First-principles data

According to DD-RSH-CAM, interstitial Fe in Al4Sb3As (P-43m, cubic) (alloy with ordered site occupancies) has a nearest-neighbour distance d_NN of Fe (neighbour: Al), charge +2 of 2.81 Å, a nearest-neighbour distance d_NN of Fe (neighbour: Al), charge +1 of 2.74 Å and a nearest-neighbour distance d_NN of Fe (neighbour: Al), charge 0 of 2.89 Å.